We ran GGA-PBEsol on Fe3Co3Pd2PtNi3 in Pm (remark: doubtful: the cell and its end members may not have kept one structure) and found that its energy of mixing from FeCoPtNi and FeCoPdNi in the Pm structure is 1.720 meV/atom.